First-principles data

Calculations on As₄B₅P₄Sc₃ (No. 6) with PET-OMat-S (machine-learned potential) (remark: doubtful: the cell and its end members may not have kept one structure) yield a ΔH_mix relative to Sc₃B₅As₈ (Pm) and Sc₃B₅P₈ (Pm) of -21.15 meV/atom.